Simulation summary

formula & method & remark & hopping rate per path in the easiest direction at 25 °C [s⁻¹] & hopping rate per path in the easiest direction at 100 °C [s⁻¹] & hopping rate per path in the easiest direction at 250 °C [s⁻¹] & hopping rate per path in the easiest direction at 400 °C [s⁻¹] \\
\hline
single F atom adsorbed on Cu(100) & transition-state theory on r2SCAN+rVV10 & this method missed its lab check on barriers; only a scale, as the barrier is under 3 kT & 1.1e+12 & 1.3e+12 & 1.5e+12 & 1.7e+12 \\